First-principles data

At the HSE06 on r2SCAN geometries (VASP) level, Si substituting for Sb at an intrinsic stacking fault (ISF) on (111) in aluminum antimonide (AlSb) (F-43m) (net charge -1 e) (remark: not checked against measurements; uncertain by about 0.005 eV from the potential step across the fault) shows a dopant segregation energy at the site closest to the fault plane, taken from the side of the polar fault with the lower dopant energy, negative values meaning segregation is favored of 0.030 eV and a minimum segregation energy over sites near the planar fault, for the side of the polar fault on which the defect has the lower energy, negative if bound to the fault of 0.007 eV.

At the transition-state theory on RPBE with PBEsol's prefactor level, a single Co adatom on one layer of pseudomorphic Ag on Pt(111) (remark: not checked against measurements; the added element's arrangement is assumed; only a scale, as the barrier is under 3 kT) shows an adatom hop rate per path along the easy diffusion direction at 25 °C of 5.4e+11 s⁻¹, an adatom hop rate per path along the easy diffusion direction at 100 °C of 7.2e+11 s⁻¹, an adatom hop rate per path along the easy diffusion direction at 250 °C of 1e+12 s⁻¹ and an adatom hop rate per path along the easy diffusion direction at 400 °C of 1.2e+12 s⁻¹.